Simulation summary

According to optB88-vdW//rev-vdW-DF2, the reaction Si(CH3)3(N(C(CH3)(NCH3))(CH3))* → Si(CH3)2(N(C(CH3)(NCH3))(CH3))* + CH3* on Ru(0001) (remark: not checked against measurements) has a ΔEr (each adsorbed species calculated separately) of -1.04 eV.

At the RPBE//rev-vdW-DF2 level, CH2NC(ads) → CHNC(ads) + H(ads) on the Mo(111) surface (remark: not checked against measurements) shows a ΔEr (each adsorbed species calculated separately) of -0.40 eV.